First-principles data

Within r²SCAN, an O atom (bonded to 2 In, 1 Ga and 1 Zn at 1.89 to 2.35 Å) in amorphous InGaZnO_x (In/Ga/Zn molar ratio 2/1/1) (defect-free, melt-quenched sample 6) (remark: such values missed their lab check; a learned potential made the glass) is found to have a quadrupole coupling C_Q of ¹⁷O of -2.89 MHz and a field-gradient asymmetry η of 0.56. Within LAK on r2SCAN geometries, an O atom (bonded to 1 In and 2 Ga; 3.13 Å from the defect) at an O vacancy holding two H (charge +2; as one H on metal and a hydroxyl; the missing O was bonded to 2 In and 2 Zn; nearest metals In at 2.0 Å, In at 2.2 Å, Zn at 2.2 Å, Zn at 2.3 Å and Ga at 3.4 Å) in reduced-density amorphous InGaZnO4 (ρ = 5.24 g cm⁻³) (remark: such values missed their lab check; a learned potential made the glass) is found to have a quadrupole coupling C_Q of ¹⁷O of 4.62 MHz. Within r2SCAN with semicore states, an O atom (bonded to 1 In and 2 Ga at 1.81 to 2.19 Å) in a-In-Ga-O (cation ratio In:Ga = 3:1) (defect-free, melt-quenched sample 2) (remark: such values missed their lab check; a learned potential made the glass) is found to have a quadrupole coupling C_Q of ¹⁷O of 5.44 MHz. An O atom (bonded to 1 In and 2 Zn at 2.00 to 2.10 Å) in amorphous InGaZnO_x (In/Ga/Zn molar ratio 5/1/6) (defect-free, melt-quenched sample 2) was studied in r²SCAN (remark: such values missed their lab check; a learned potential made the glass), where its quadrupole coupling C_Q of ¹⁷O equals 3.40 MHz and its field-gradient asymmetry η equals 0.40. Within r²SCAN, an O atom (bonded to 4 In; 2.06 Å from the defect) at interstitial H (charge -1; as a hydroxyl; nearest metals Ga at 2.4 Å, In at 2.6 Å, In at 2.7 Å, In at 2.8 Å and In at 3.2 Å) in amorphous InGaZnO_x (In/Ga/Zn molar ratio 4/1/1) (remark: such values missed their lab check; a learned potential made the glass; metals trap two of the electrons, and in HSE06 such forms are almost never as stable as charge +1; includes a lasting rearrangement of the glass) is found to have a quadrupole coupling C_Q of ¹⁷O of -2.04 MHz and a field-gradient asymmetry η of 0.18. An O atom (bonded to 3 In and 1 Zn at 1.98 to 2.23 Å) in amorphous InGaZnO_x (In/Ga/Zn molar ratio 3/1/2) (defect-free, melt-quenched sample 2) was studied in r²SCAN (remark: such values missed their lab check; a learned potential made the glass), where its quadrupole coupling C_Q of ¹⁷O equals 1.33 MHz and its field-gradient asymmetry η equals 0.78. Within HSE06 on r2SCAN geometries, an O atom (bonded to 3 In and 1 Zn; 3.50 Å from the defect) at interstitial H (charge +1; as a hydroxyl; nearest metals In at 2.4 Å, In at 2.7 Å, In at 2.8 Å, In at 2.9 Å and In at 3.3 Å) in a-In-Zn-O (cation ratio In:Zn = 2:1) (remark: such values missed their lab check; a learned potential made the glass) is found to have a quadrupole coupling C_Q of ¹⁷O of -0.90 MHz. An O atom (bonded to 3 Ga; 3.03 Å from the defect) at an O vacancy (charge 0; the missing O was bonded to 2 In and 2 Zn; nearest metals In at 1.7 Å, Zn at 2.1 Å, In at 2.2 Å, Zn at 2.6 Å and Ga at 3.2 Å) in amorphous InGaZnO_x (In/Ga/Zn molar ratio 3/1/1) was studied in HSE06 on r2SCAN geometries (remark: such values missed their lab check; a learned potential made the glass), where its quadrupole coupling C_Q of ¹⁷O equals 6.24 MHz. An O atom (bonded to 3 Ga at 1.85 to 2.01 Å) (the lower in coupling of 2 such) in Ga2O3 in the amorphous state (defect-free, melt-quenched sample 2) was studied in r2SCAN with semicore states (remark: such values missed their lab check; a learned potential made the glass; the sign means little, as η is near 1), where its quadrupole coupling C_Q of ¹⁷O equals 3.82 MHz. An O atom (bonded to 2 In, 1 Ga and 1 Zn; 2.99 Å from the defect) at an O vacancy (charge 0; the missing O was bonded to 1 In, 1 Ga and 2 Zn; nearest metals Zn at 1.8 Å, Ga at 2.1 Å, In at 2.5 Å, Zn at 2.6 Å and Zn at 2.9 Å) in amorphous InGaZnO_x (In/Ga/Zn molar ratio 1/1/2) was studied in HSE06 on r2SCAN geometries (remark: such values missed their lab check; a learned potential made the glass), where its quadrupole coupling C_Q of ¹⁷O equals -2.86 MHz. An O atom (bonded to 3 In; 3.63 Å from the defect) at interstitial H (charge +1; as a hydroxyl; nearest metals Ga at 2.5 Å, Ga at 2.6 Å, In at 2.7 Å, In at 2.8 Å and In at 2.9 Å) in a-In-Ga-O (cation ratio In:Ga = 2:1) was studied in r²SCAN (remark: such values missed their lab check; a learned potential made the glass), where its quadrupole coupling C_Q of ¹⁷O equals 4.36 MHz and its field-gradient asymmetry η equals 0.41.